First-principles data

| crystal | system | functional | remark | result |
|---|---|---|---|---|
| a-InZnO (In:Zn = 1:2) | O atom (bonded to 1 In and 3 Zn; 2.94 Å from the defect) at an O vacancy with one H 2.9 Å away (charge -1; as H on metal; the missing O was bonded to 1 In and 3 Zn; the metals nearest to the vacant site are Zn at 1.5 Å, Zn at 1.6 Å, Zn at 1.9 Å, In at 2.7 Å and In at 2.9 Å) | DFT-r2SCAN | such values missed their lab check; a learned potential made the glass; metals trap two of the electrons, and in HSE06 such forms are almost never as stable as charge +1 | ¹⁷O quadrupole coupling C_Q (eQV_zz/h) -1.07 MHz; electric field gradient asymmetry parameter 0.80 |
| low-density amorphous InGaZnO4 (5.24 g/cm³) | O atom (bonded to 1 Ga and 2 Zn; 3.41 Å from the defect) at interstitial H (charge +1; as a hydroxyl; nearest metals Zn at 2.4 Å, Zn at 2.4 Å, Zn at 2.7 Å, In at 2.8 Å and Ga at 2.9 Å) | LAK on r2SCAN geometries | such values missed their lab check; a learned potential made the glass; includes a lasting rearrangement of the glass; the sign means little, as η is near 1 | ¹⁷O quadrupole coupling C_Q (eQV_zz/h) -3.72 MHz |
| amorphous In-Ga-Zn oxide (In:Ga:Zn = 4:1:1) | O atom (bonded to 3 In and 1 Zn at 2.08 to 2.34 Å), defect-free, quenched sample 5 | LAK on r2SCAN geometries | such values missed their lab check; a learned potential made the glass | ¹⁷O quadrupole coupling C_Q (eQV_zz/h) -2.57 MHz |
| a-In–Ga–Zn–O with cation ratio In:Ga:Zn = 3:1:1 | O atom (bonded to 4 In; 2.65 Å from the defect) at an O vacancy (charge 0; the missing O was bonded to 2 In and 2 Zn; nearest metals Zn at 1.5 Å, In at 1.9 Å, In at 2.3 Å, Zn at 2.3 Å and Zn at 3.5 Å) | HSE06 on r2SCAN geometries | such values missed their lab check; a learned potential made the glass; it may ionize in a larger cell | ¹⁷O quadrupole coupling C_Q (eQV_zz/h) 3.70 MHz |